Calculated properties

Crystal & Space group & Case & Method & Remark & Average DOS within approximately ±0.4 eV of the Fermi level [states/eV per atom] \\
\hline
BaPdP & P-6m2 & neutral Ba vacancy, 24-atom cell & DFT-PBEsol & doubtful & 0.709 \\